First-principles data

K2Mg4SiAs2 (I4/mmm), temperature: 300 by Boltzmann equation in r²SCAN => κ_l,avg (300 K, phonon BTE, r2SCAN) 4.55 W/(m K), lowest directional κ_L at 300 K (r2SCAN) 1.53 W/(m K), r2SCAN anisotropy ratio (max/min) of the lattice thermal conductivity κ_L at 300 K 4, mean relative phonon linewidth at 300 K (r2SCAN) 1.3 %, relative coherence contribution to the lattice thermal conductivity at 300 K (BTE, r2SCAN) 3.64 %
zincblende BP (F-43m, cubic), temperature: 300, grain: 20 by Boltzmann equation in r²SCAN => κ_l,avg (300 K, phonon BTE, r2SCAN) 470.16 W/(m K), 300 K lattice thermal conductivity (LTC) in the lowest-κ direction from r2SCAN Boltzmann transport calculations 470.16 W/(m K), lattice thermal conductivity anisotropy ratio κ_max/κ_min at 300 K (BTE, r2SCAN) 1.00, ⟨Γ/ω⟩ (phonon BTE, r2SCAN, 300 K) 0.15 %, relative coherence contribution to the lattice thermal conductivity at 300 K (BTE, r2SCAN) 0.11 %, r2SCAN orientationally averaged lattice thermal conductivity κ_lat for 20 nm grains at 300 K 33.6 W/(m K); vs measured: thermal conductivity = 540 W/(m K)
InTe (P63/mmc, hexagonal), temperature: 300 by Boltzmann equation in r²SCAN+rVV10 => κ_l,avg (300 K, phonon BTE, r2SCAN) 5.58 W/(m K), 300 K lattice thermal conductivity (LTC) in the lowest-κ direction from r2SCAN Boltzmann transport calculations 1.34 W/(m K), lattice thermal conductivity anisotropy ratio κ_max/κ_min at 300 K (BTE, r2SCAN) 5.75, ⟨Γ/ω⟩ (phonon BTE, r2SCAN, 300 K) 1.10 %, relative coherence contribution to the lattice thermal conductivity at 300 K (BTE, r2SCAN) 0.48 %; vs measured: InTe (I4/mcm): thermal conductivity = 0.5 W/(m K) (300 K, lattice part, approximate)
PtVB5As2P4O26 (P2, monoclinic), temperature: 300 by Boltzmann equation in r²SCAN => κ_l,avg (300 K, phonon BTE, r2SCAN) 10.96 W/(m K), lowest directional κ_L at 300 K (r2SCAN) 3.89 W/(m K), r2SCAN anisotropy ratio (max/min) of the lattice thermal conductivity κ_L at 300 K 3.8, mean relative phonon linewidth at 300 K (r2SCAN) 0.8 %, relative coherence contribution to the lattice thermal conductivity at 300 K (BTE, r2SCAN) 4.84 %
ordered Ga0.2Al0.8N (P3m1, trigonal), temperature: 300, grain: 20 by Boltzmann equation in r²SCAN => κ_l,avg (300 K, phonon BTE, r2SCAN) 144.37 W/(m K), 300 K lattice thermal conductivity (LTC) in the lowest-κ direction from r2SCAN Boltzmann transport calculations 58.02 W/(m K), lattice thermal conductivity anisotropy ratio κ_max/κ_min at 300 K (BTE, r2SCAN) 3.23, ⟨Γ/ω⟩ (phonon BTE, r2SCAN, 300 K) 0.21 %, relative coherence contribution to the lattice thermal conductivity at 300 K (BTE, r2SCAN) 0.16 %, r2SCAN orientationally averaged lattice thermal conductivity κ_lat for 20 nm grains at 300 K 20.9 W/(m K)
WMoS4 (P-3m1), temperature: 300 by Boltzmann equation in r²SCAN+rVV10 => κ_l,avg (300 K, phonon BTE, r2SCAN) 107.75 W/(m K), r2SCAN+vdW average phonon linewidth-to-frequency ratio at 300 K 0.2 %, relative coherence contribution to the lattice thermal conductivity at 300 K (BTE, r2SCAN) 0.16 %
Au2InGaTe4 (I222), temperature: 300 by Boltzmann equation in r²SCAN+rVV10 => κ_l,avg (300 K, phonon BTE, r2SCAN) 1.20 W/(m K), 300 K lattice thermal conductivity (LTC) in the lowest-κ direction from r2SCAN Boltzmann transport calculations 0.60 W/(m K), lattice thermal conductivity anisotropy ratio κ_max/κ_min at 300 K (BTE, r2SCAN) 2.51, ⟨Γ/ω⟩ (phonon BTE, r2SCAN, 300 K) 4.68 %, relative coherence contribution to the lattice thermal conductivity at 300 K (BTE, r2SCAN) 5.18 %
PbHfGeO5 (P-1), temperature: 300 by Boltzmann equation in r²SCAN => κ_l,avg (300 K, phonon BTE, r2SCAN) 1.96 W/(m K), 300 K lattice thermal conductivity (LTC) in the lowest-κ direction from r2SCAN Boltzmann transport calculations 1.66 W/(m K), lattice thermal conductivity anisotropy ratio κ_max/κ_min at 300 K (BTE, r2SCAN) 1.40, mean relative phonon linewidth at 300 K (r2SCAN) 3.2 %, relative coherence contribution to the lattice thermal conductivity at 300 K (BTE, r2SCAN) 19.81 %
ScSbTe3 (R3m, rhombohedral), temperature: 300 by Boltzmann equation in r²SCAN+rVV10 => κ_l,avg (300 K, phonon BTE, r2SCAN) 2.68 W/(m K), 300 K lattice thermal conductivity (LTC) in the lowest-κ direction from r2SCAN Boltzmann transport calculations 1.12 W/(m K), lattice thermal conductivity anisotropy ratio κ_max/κ_min at 300 K (BTE, r2SCAN) 3.10, ⟨Γ/ω⟩ (phonon BTE, r2SCAN, 300 K) 1.73 %, relative coherence contribution to the lattice thermal conductivity at 300 K (BTE, r2SCAN) 2.31 %
Cu2ZnTiTe4 (P31, trigonal), temperature: 300 by Boltzmann equation in r²SCAN => κ_l,avg (300 K, phonon BTE, r2SCAN) 4.34 W/(m K), 300 K lattice thermal conductivity (LTC) in the lowest-κ direction from r2SCAN Boltzmann transport calculations 4.29 W/(m K), lattice thermal conductivity anisotropy ratio κ_max/κ_min at 300 K (BTE, r2SCAN) 1.02, ⟨Γ/ω⟩ (phonon BTE, r2SCAN, 300 K) 1.07 %, relative coherence contribution to the lattice thermal conductivity at 300 K (BTE, r2SCAN) 2.58 %
Zn2AuGaTe4 (I-42m, tetragonal), temperature: 300 by Boltzmann equation in r²SCAN+rVV10 => κ_l,avg (300 K, phonon BTE, r2SCAN) 1.60 W/(m K), 300 K lattice thermal conductivity (LTC) in the lowest-κ direction from r2SCAN Boltzmann transport calculations 1.37 W/(m K), lattice thermal conductivity anisotropy ratio κ_max/κ_min at 300 K (BTE, r2SCAN) 1.25, ⟨Γ/ω⟩ (phonon BTE, r2SCAN, 300 K) 3.25 %, relative coherence contribution to the lattice thermal conductivity at 300 K (BTE, r2SCAN) 5.66 %
ordered CdSe0.5S0.5 (I-42d, tetragonal), temperature: 300, grain: 50 by Boltzmann equation in r²SCAN => κ_l,avg (300 K, phonon BTE, r2SCAN) 7.86 W/(m K), 300 K lattice thermal conductivity (LTC) in the lowest-κ direction from r2SCAN Boltzmann transport calculations 7.80 W/(m K), lattice thermal conductivity anisotropy ratio κ_max/κ_min at 300 K (BTE, r2SCAN) 1.02, ⟨Γ/ω⟩ (phonon BTE, r2SCAN, 300 K) 2.23 %, relative coherence contribution to the lattice thermal conductivity at 300 K (BTE, r2SCAN) 1.72 %, r2SCAN orientationally averaged lattice thermal conductivity κ_lat for 50 nm grains at 300 K 2.3 W/(m K)
AuAsTe (C2/c, monoclinic), temperature: 300 by Boltzmann equation in r²SCAN+rVV10 => κ_l,avg (300 K, phonon BTE, r2SCAN) 3.77 W/(m K), 300 K lattice thermal conductivity (LTC) in the lowest-κ direction from r2SCAN Boltzmann transport calculations 1.95 W/(m K), lattice thermal conductivity anisotropy ratio κ_max/κ_min at 300 K (BTE, r2SCAN) 2.60, ⟨Γ/ω⟩ (phonon BTE, r2SCAN, 300 K) 0.85 %, relative coherence contribution to the lattice thermal conductivity at 300 K (BTE, r2SCAN) 1.61 %
sulvanite-type Cu3VTe4, temperature: 300 by Boltzmann equation in r²SCAN => κ_l,avg (300 K, phonon BTE, r2SCAN) 6.39 W/(m K), 300 K lattice thermal conductivity (LTC) in the lowest-κ direction from r2SCAN Boltzmann transport calculations 6.39 W/(m K), lattice thermal conductivity anisotropy ratio κ_max/κ_min at 300 K (BTE, r2SCAN) 1.00, ⟨Γ/ω⟩ (phonon BTE, r2SCAN, 300 K) 0.82 %, relative coherence contribution to the lattice thermal conductivity at 300 K (BTE, r2SCAN) 0.79 %
Ga2GeO5 (P-1, triclinic), temperature: 300 by Boltzmann equation in r²SCAN => κ_l,avg (300 K, phonon BTE, r2SCAN) 9.72 W/(m K), lowest directional κ_L at 300 K (r2SCAN) 8.20 W/(m K), lattice thermal conductivity anisotropy ratio κ_max/κ_min at 300 K (BTE, r2SCAN) 1.41, ⟨Γ/ω⟩ (phonon BTE, r2SCAN, 300 K) 1.68 %, relative coherence contribution to the lattice thermal conductivity at 300 K (BTE, r2SCAN) 6.32 %
corundum-type Rh2O3, temperature: 300, grain: 20 by Boltzmann equation in r²SCAN => κ_l,avg (300 K, phonon BTE, r2SCAN) 66.14 W/(m K), 300 K lattice thermal conductivity (LTC) in the lowest-κ direction from r2SCAN Boltzmann transport calculations 65.63 W/(m K), lattice thermal conductivity anisotropy ratio κ_max/κ_min at 300 K (BTE, r2SCAN) 1.02, ⟨Γ/ω⟩ (phonon BTE, r2SCAN, 300 K) 0.40 %, relative coherence contribution to the lattice thermal conductivity at 300 K (BTE, r2SCAN) 0.27 %, r2SCAN orientationally averaged lattice thermal conductivity κ_lat for 20 nm grains at 300 K 10.9 W/(m K)
Cu4TiTeSe3 (R3m, rhombohedral), temperature: 300 by Boltzmann equation in r²SCAN => κ_l,avg (300 K, phonon BTE, r2SCAN) 3.30 W/(m K), 300 K lattice thermal conductivity (LTC) in the lowest-κ direction from r2SCAN Boltzmann transport calculations 3.18 W/(m K), lattice thermal conductivity anisotropy ratio κ_max/κ_min at 300 K (BTE, r2SCAN) 1.06, ⟨Γ/ω⟩ (phonon BTE, r2SCAN, 300 K) 3.02 %, relative coherence contribution to the lattice thermal conductivity at 300 K (BTE, r2SCAN) 2.96 %
Mg2ZnN2 (R-3m), temperature: 300, grain: 20 by Boltzmann equation in r²SCAN => κ_l,avg (300 K, phonon BTE, r2SCAN) 38.48 W/(m K), 300 K lattice thermal conductivity (LTC) in the lowest-κ direction from r2SCAN Boltzmann transport calculations 34.99 W/(m K), lattice thermal conductivity anisotropy ratio κ_max/κ_min at 300 K (BTE, r2SCAN) 1.30, ⟨Γ/ω⟩ (phonon BTE, r2SCAN, 300 K) 0.64 %, relative coherence contribution to the lattice thermal conductivity at 300 K (BTE, r2SCAN) 0.34 %, r2SCAN orientationally averaged lattice thermal conductivity κ_lat for 20 nm grains at 300 K 8.9 W/(m K)
KInSb3P (Pnma, orthorhombic), temperature: 300 by Boltzmann equation in r²SCAN => κ_l,avg (300 K, phonon BTE, r2SCAN) 1.56 W/(m K), 300 K lattice thermal conductivity (LTC) in the lowest-κ direction from r2SCAN Boltzmann transport calculations 0.70 W/(m K), lattice thermal conductivity anisotropy ratio κ_max/κ_min at 300 K (BTE, r2SCAN) 4.52, ⟨Γ/ω⟩ (phonon BTE, r2SCAN, 300 K) 1.61 %, relative coherence contribution to the lattice thermal conductivity at 300 K (BTE, r2SCAN) 5.13 %
BaSnTeO6 (P312, trigonal), temperature: 300 by Boltzmann equation in r²SCAN => κ_l,avg (300 K, phonon BTE, r2SCAN) 6.63 W/(m K), lowest directional κ_L at 300 K (r2SCAN) 3.79 W/(m K), r2SCAN anisotropy ratio (max/min) of the lattice thermal conductivity κ_L at 300 K 2.1, mean relative phonon linewidth at 300 K (r2SCAN) 1.1 %, relative coherence contribution to the lattice thermal conductivity at 300 K (BTE, r2SCAN) 2.23 %
Ag2ZnSiTe4 (I-4, tetragonal), temperature: 300 by Boltzmann equation in r²SCAN+rVV10 => κ_l,avg (300 K, phonon BTE, r2SCAN) 1.03 W/(m K), 300 K lattice thermal conductivity (LTC) in the lowest-κ direction from r2SCAN Boltzmann transport calculations 0.98 W/(m K), lattice thermal conductivity anisotropy ratio κ_max/κ_min at 300 K (BTE, r2SCAN) 1.07, ⟨Γ/ω⟩ (phonon BTE, r2SCAN, 300 K) 3.87 %, relative coherence contribution to the lattice thermal conductivity at 300 K (BTE, r2SCAN) 8.98 %
Ag2MgSiTe4 (I-42m, tetragonal), temperature: 300 by Boltzmann equation in r²SCAN => κ_l,avg (300 K, phonon BTE, r2SCAN) 1.18 W/(m K), 300 K lattice thermal conductivity (LTC) in the lowest-κ direction from r2SCAN Boltzmann transport calculations 0.94 W/(m K), lattice thermal conductivity anisotropy ratio κ_max/κ_min at 300 K (BTE, r2SCAN) 1.39, ⟨Γ/ω⟩ (phonon BTE, r2SCAN, 300 K) 3.89 %, relative coherence contribution to the lattice thermal conductivity at 300 K (BTE, r2SCAN) 7.65 %
AgIn3Sb2Te2 (P-4m2), temperature: 300 by Boltzmann equation in r²SCAN+rVV10 (remark: without scattering by electrons) => κ_l,avg (300 K, phonon BTE, r2SCAN) 2.54 W/(m K), smallest principal value of the lattice thermal conductivity tensor at 300 K from r²SCAN with van der Waals interactions 1.74 W/(m K), maximum-to-minimum directional phonon thermal conductivity ratio at 300 K from vdW-corrected r²SCAN 1.7
TaNbSiTe4 (P21/c, monoclinic), temperature: 300 by Boltzmann equation in r²SCAN+rVV10 => κ_l,avg (300 K, phonon BTE, r2SCAN) 11.94 W/(m K), 300 K lattice thermal conductivity (LTC) in the lowest-κ direction from r2SCAN Boltzmann transport calculations 1.21 W/(m K), maximum-to-minimum directional phonon thermal conductivity ratio at 300 K from vdW-corrected r²SCAN 14.4, r2SCAN+vdW average phonon linewidth-to-frequency ratio at 300 K 0.7 %, relative coherence contribution to the lattice thermal conductivity at 300 K (BTE, r2SCAN) 1.00 %
PtVB5P6O26 (P2), temperature: 300 by Boltzmann equation in r²SCAN => κ_l,avg (300 K, phonon BTE, r2SCAN) 12.99 W/(m K), lowest directional κ_L at 300 K (r2SCAN) 4.16 W/(m K), r2SCAN anisotropy ratio (max/min) of the lattice thermal conductivity κ_L at 300 K 4.3, mean relative phonon linewidth at 300 K (r2SCAN) 0.8 %, relative coherence contribution to the lattice thermal conductivity at 300 K (BTE, r2SCAN) 4.58 %
RbTlCdSe3 (Cc, monoclinic), temperature: 300 by Boltzmann equation in r²SCAN+rVV10 => κ_l,avg (300 K, phonon BTE, r2SCAN) 0.36 W/(m K), 300 K lattice thermal conductivity (LTC) in the lowest-κ direction from r2SCAN Boltzmann transport calculations 0.24 W/(m K), lattice thermal conductivity anisotropy ratio κ_max/κ_min at 300 K (BTE, r2SCAN) 1.76, r2SCAN+vdW average phonon linewidth-to-frequency ratio at 300 K 4.7 %, coherence fraction κ_C/(κ_P + κ_C) at 300 K in vdW-corrected r2SCAN 49 %
BeF2 (P42/nmc, tetragonal), temperature: 300 by Boltzmann equation in r²SCAN+rVV10 => κ_l,avg (300 K, phonon BTE, r2SCAN) 22.30 W/(m K), 300 K lattice thermal conductivity (LTC) in the lowest-κ direction from r2SCAN Boltzmann transport calculations 0.67 W/(m K), maximum-to-minimum directional phonon thermal conductivity ratio at 300 K from vdW-corrected r²SCAN 49.8, r2SCAN+vdW average phonon linewidth-to-frequency ratio at 300 K 1.8 %, relative coherence contribution to the lattice thermal conductivity at 300 K (BTE, r2SCAN) 1.00 %
ZrW2N4 (Cc), temperature: 300 by Boltzmann equation in r²SCAN => κ_l,avg (300 K, phonon BTE, r2SCAN) 26.00 W/(m K), 300 K lattice thermal conductivity (LTC) in the lowest-κ direction from r2SCAN Boltzmann transport calculations 15.47 W/(m K), lattice thermal conductivity anisotropy ratio κ_max/κ_min at 300 K (BTE, r2SCAN) 2.24, ⟨Γ/ω⟩ (phonon BTE, r2SCAN, 300 K) 0.33 %, relative coherence contribution to the lattice thermal conductivity at 300 K (BTE, r2SCAN) 0.42 %
zincblende AlN, temperature: 300, grain: 20 by Boltzmann equation in r²SCAN => κ_l,avg (300 K, phonon BTE, r2SCAN) 312.67 W/(m K), 300 K lattice thermal conductivity (LTC) in the lowest-κ direction from r2SCAN Boltzmann transport calculations 312.67 W/(m K), lattice thermal conductivity anisotropy ratio κ_max/κ_min at 300 K (BTE, r2SCAN) 1.00, ⟨Γ/ω⟩ (phonon BTE, r2SCAN, 300 K) 0.18 %, relative coherence contribution to the lattice thermal conductivity at 300 K (BTE, r2SCAN) 0.56 %, r2SCAN orientationally averaged lattice thermal conductivity κ_lat for 20 nm grains at 300 K 39.7 W/(m K); vs measured: AlN (2H, P63mc): thermal conductivity = 2.85 W/(cm K), or 285 W/(m K)
CaTeO3 (Pnma, orthorhombic), temperature: 300 by Boltzmann equation in r²SCAN => κ_l,avg (300 K, phonon BTE, r2SCAN) 4.68 W/(m K), 300 K lattice thermal conductivity (LTC) in the lowest-κ direction from r2SCAN Boltzmann transport calculations 4.54 W/(m K), lattice thermal conductivity anisotropy ratio κ_max/κ_min at 300 K (BTE, r2SCAN) 1.08, mean relative phonon linewidth at 300 K (r2SCAN) 2.1 %, relative coherence contribution to the lattice thermal conductivity at 300 K (BTE, r2SCAN) 7.13 %
Rb4Hg3Zn3Ge2Se12 (C2/c, monoclinic), temperature: 300 by Boltzmann equation in r²SCAN => κ_l,avg (300 K, phonon BTE, r2SCAN) 0.30 W/(m K), 300 K lattice thermal conductivity (LTC) in the lowest-κ direction from r2SCAN Boltzmann transport calculations 0.25 W/(m K), lattice thermal conductivity anisotropy ratio κ_max/κ_min at 300 K (BTE, r2SCAN) 1.42, mean relative phonon linewidth at 300 K (r2SCAN) 7.2 %, proportion of the phonon thermal conductivity due to interband tunnelling at 300 K in r2SCAN 56 %
BaNiO3 (Pnma, orthorhombic), temperature: 300 by Boltzmann equation in r²SCAN => κ_l,avg (300 K, phonon BTE, r2SCAN) 15.78 W/(m K), lowest directional κ_L at 300 K (r2SCAN) 3.23 W/(m K), r2SCAN anisotropy ratio (max/min) of the lattice thermal conductivity κ_L at 300 K 12.6, mean relative phonon linewidth at 300 K (r2SCAN) 1.3 %, relative coherence contribution to the lattice thermal conductivity at 300 K (BTE, r2SCAN) 3.04 %